Calculated properties

| crystal | symmetry | case | theory | N(E) within ~0.4 eV of EF [states/eV per atom] |
|---|---|---|---|---|
| WRhPtNi | I-4m2 | neutral Ni-on-W antisite, 32-atom cell | r2SCAN | 0.817 |